Computed values

rev-vdW-DF2 predicts that cementite-type tricobalt carbide (remark: not checked against measurements) has a harmonic free energy of formation at 200 °C of 0.075 eV/atom, a harmonic free energy of formation at 300 °C of 0.072 eV/atom and a harmonic free energy of formation at 400 °C of 0.070 eV/atom.